DFT results

1. Ag2HgGeSe3S (Cm): the study of doping limits (r2SCAN+rVV10, against HSE06's band edges) CBM energy minus n-type Fermi-level pinning energy 0.00 eV, p-type doping limit relative to the valence band maximum 0.25 eV
2. Li2ZrN2 (P-3m1): the study of doping limits (r2SCAN, against HSE06's band edges) CBM energy minus n-type Fermi-level pinning energy 0.01 eV
3. KNa3Ga4Te6 (potassium sodium gallium telluride) (C2/m): the study of doping limits (r2SCAN+rVV10, against HSE06's band edges) CBM energy minus n-type Fermi-level pinning energy 0.42 eV, p-type doping limit relative to the valence band maximum -0.44 eV
4. CuCdAlTe3 (copper cadmium aluminum telluride) (Cm): the study of doping limits (r2SCAN+rVV10, against HSE06's band edges) CBM energy minus n-type Fermi-level pinning energy 0.814 eV, p-type doping limit relative to the valence band maximum -0.09 eV
5. NaGeSbO5 (C2/c): the study of doping limits (r2SCAN, against HSE06's band edges) CBM energy minus n-type Fermi-level pinning energy -0.30 eV, p-type doping limit relative to the valence band maximum 1.27 eV
6. Pr12Si5Se28 (P1): the study of doping limits (r2SCAN+rVV10, against HSE06's band edges) CBM energy minus n-type Fermi-level pinning energy 0.32 eV, p-type doping limit relative to the valence band maximum 0.50 eV
7. Ba2CeO4 (barium cerium oxide) (Pbam): the study of doping limits (r2SCAN, against HSE06's band edges) CBM energy minus n-type Fermi-level pinning energy -0.28 eV
8. brookite TiO2: the study of doping limits (r2SCAN, against HSE06's band edges) CBM energy minus n-type Fermi-level pinning energy -0.50 eV, p-type doping limit relative to the valence band maximum 1.63 eV, lower of the n-type and p-type doping limits -0.50 eV
9. CuGePS (R3m): the study of doping limits (r2SCAN, against HSE06's band edges) CBM energy minus n-type Fermi-level pinning energy -0.28 eV, p-type doping limit relative to the valence band maximum -0.67 eV
10. half-Heusler TiPtSn: the study of doping limits (r2SCAN+rVV10, against HSE06's band edges) CBM energy minus n-type Fermi-level pinning energy -0.15 eV, p-type doping limit relative to the valence band maximum -0.31 eV, lower of the n-type and p-type doping limits -0.31 eV
11. Cd5Te4S (R3m): the study of doping limits (r2SCAN, against HSE06's band edges) CBM energy minus n-type Fermi-level pinning energy -0.621 eV, p-type doping limit relative to the valence band maximum -0.19 eV
12. Zn2Ga2O5 (zinc gallium oxide) (R3m): the study of doping limits (r2SCAN, against HSE06's band edges) CBM energy minus n-type Fermi-level pinning energy 0.027 eV, p-type doping limit relative to the valence band maximum 1.95 eV
13. Ag6SiO4(SO4) (I41/amd): the study of doping limits (r2SCAN, against HSE06's band edges) CBM energy minus n-type Fermi-level pinning energy -0.51 eV, p-type doping limit relative to the valence band maximum -0.33 eV, lower of the n-type and p-type doping limits -0.51 eV
14. ZnInON (Pca21): the study of doping limits (r2SCAN, against HSE06's band edges) CBM energy minus n-type Fermi-level pinning energy -1.09 eV, p-type doping limit relative to the valence band maximum 1.41 eV
15. RhSnTe (rhodium tin telluride) (Pbca): the study of doping limits (r2SCAN, against HSE06's band edges) CBM energy minus n-type Fermi-level pinning energy -0.63 eV, p-type doping limit relative to the valence band maximum -0.04 eV
16. Cu2CdSiTe2Se2 (Fmm2): the study of doping limits (r2SCAN+rVV10, against HSE06's band edges) CBM energy minus n-type Fermi-level pinning energy 0.61 eV, p-type doping limit relative to the valence band maximum -0.11 eV
17. Tl9HoTe6 (I4/m): the study of doping limits (r2SCAN+rVV10, against HSE06's band edges) CBM energy minus n-type Fermi-level pinning energy 0.28 eV, p-type doping limit relative to the valence band maximum -0.51 eV
18. MgGa2Se2S2 (R-3m): the study of doping limits (r2SCAN+rVV10, against HSE06's band edges) CBM energy minus n-type Fermi-level pinning energy -0.14 eV, p-type doping limit relative to the valence band maximum 0.61 eV
19. Zn5TeSe4 (I-4m2): the study of doping limits (r2SCAN+rVV10, against HSE06's band edges) CBM energy minus n-type Fermi-level pinning energy 0.05 eV, p-type doping limit relative to the valence band maximum -0.46 eV
20. MgHg2Cd2Te5 (I-4m2): the study of doping limits (r2SCAN+rVV10, against HSE06's band edges) CBM energy minus n-type Fermi-level pinning energy -0.11 eV, p-type doping limit relative to the valence band maximum -0.05 eV
21. Bi14O20(SO4) (Cm): the study of doping limits (r2SCAN, against HSE06's band edges) CBM energy minus n-type Fermi-level pinning energy 1.15 eV, p-type doping limit relative to the valence band maximum 1.39 eV
22. Ca3N2 (Ia-3): the study of doping limits (r2SCAN, against HSE06's band edges) CBM energy minus n-type Fermi-level pinning energy -1.06 eV, p-type doping limit relative to the valence band maximum 0.59 eV, lower of the n-type and p-type doping limits -1.06 eV
23. SrSc2Te4 (strontium scandium telluride) (Pnma): the study of doping limits (r2SCAN+rVV10, against HSE06's band edges) CBM energy minus n-type Fermi-level pinning energy -0.24 eV, p-type doping limit relative to the valence band maximum -0.70 eV
24. RuSi4P4 (P1): the study of doping limits (r2SCAN, against HSE06's band edges) CBM energy minus n-type Fermi-level pinning energy -0.17 eV, p-type doping limit relative to the valence band maximum 0.40 eV
25. Ag2CdSnTe2Se2 (C2): the study of doping limits (r2SCAN+rVV10, against HSE06's band edges) CBM energy minus n-type Fermi-level pinning energy 0.04 eV, p-type doping limit relative to the valence band maximum 0.19 eV
26. chalcopyrite AgInSe2: the study of doping limits (r2SCAN, against HSE06's band edges) CBM energy minus n-type Fermi-level pinning energy -0.29 eV, p-type doping limit relative to the valence band maximum -0.06 eV, larger of the n-type and p-type doping limits -0.06 eV
27. MgIn2Se4 (magnesium indium selenide) (Fd-3m): the study of doping limits (r2SCAN+rVV10, against HSE06's band edges) CBM energy minus n-type Fermi-level pinning energy 0.02 eV, p-type doping limit relative to the valence band maximum 0.99 eV
28. Ba2MgO3 (barium magnesium oxide) (C2/c): the study of doping limits (r2SCAN, against HSE06's band edges) CBM energy minus n-type Fermi-level pinning energy 0.36 eV, p-type doping limit relative to the valence band maximum 0.43 eV
29. pyrite-type PtP2: the study of doping limits (r2SCAN, against HSE06's band edges) CBM energy minus n-type Fermi-level pinning energy -0.64 eV, p-type doping limit relative to the valence band maximum -1.22 eV
30. wurtzite AlN (P63mc): the study of doping limits (r2SCAN+rVV10, against HSE06's band edges) CBM energy minus n-type Fermi-level pinning energy -0.21 eV, p-type doping limit relative to the valence band maximum 0.14 eV, larger of the n-type and p-type doping limits 0.14 eV
31. Ag4(SO4)Te (P213): the study of doping limits (r2SCAN, against HSE06's band edges) CBM energy minus n-type Fermi-level pinning energy -0.19 eV, p-type doping limit relative to the valence band maximum 0.53 eV, lower of the n-type and p-type doping limits -0.19 eV
32. Li2CdSiS4 (Pmn21): the study of doping limits (r2SCAN, against HSE06's band edges) CBM energy minus n-type Fermi-level pinning energy 1.06 eV, p-type doping limit relative to the valence band maximum 0.96 eV